Simulation summary

Task: estimate the r²SCAN result for V12SnAs3 (space group Fm-3).
Answer: V/N 13.6 Å³/atom

Q: What does GGA-PBEsol give for Al3CoNi3Pt (space group Amm2) (+1.5% equibiaxial strain in (010))?
A: The V/N is 12.2 Å³/atom.

Task: estimate the PET-OMAD-S (machine-learned potential) result for BaGeHgSr (space group F-43m).
Answer: bulk modulus B_0 33 GPa

Q: What does GGA-PBEsol give for In2Si (space group Fm-3m) (remark: without LO-TO splitting)?
A: The maximum zone-center phonon frequency (no LO-TO splitting) is 179 cm^-1.